At the r2SCAN+rVV10 level, one Cu atom on free-standing monolayer h-BN with a single B vacancy (where it lands, in a periodic sheet of 71 atoms) shows a HOMO level, with the atom-side vacuum level as zero of -5.79 eV and an E_LUMO − E_vac (atom side) of -4.34 eV. According to r2SCAN+rVV10, one Ir atom on free-standing monolayer 1H-MoS2 with two S vacancies, one in each face and as close as they can be (where it lands, in a periodic sheet of 79 atoms) has a HOMO level, with the atom-side vacuum level as zero of -5.57 eV and an E_LUMO − E_vac (atom side) of -4.84 eV.